Simulation summary

AlNbO4 (Pmn21) by PBE+rVV10L → calculated band gap Eg 2.5 eV